Simulation summary

CoFe₃ [#12], Ni at the Fe position (Ni_Fe) (site 2 of 3), 1 in 24 | r²SCAN | near-Fermi-level density of states (DOS, window half-width ≈ 0.4 eV): 0.471 states/eV per atom | spin polarization near the Fermi level: -44.52 % | net spin magnetisation per cell: 76.93 μ_B | largest atomic spin magnetic moment: 2.876 μ_B
Bi₂AsSe [#166], neutral Bi vacancy (V_Bi), 28-atom cell, from the pure elements | r²SCAN | E_form: -0.7 eV
Nb₃Ta₄C₇ [#166] | MACE-MPA-0 (machine-learned potential) | shear modulus (VRH average): 200.6 GPa | isotropic Young's modulus in the Voigt–Reuss–Hill (VRH) scheme: 508.2 GPa | C11: 619.1 GPa | C12: 217.1 GPa | C13: 252.5 GPa | C33: 582.8 GPa
GaZnNO [#26] | HSE06 | calculated energy gap: 2.7 eV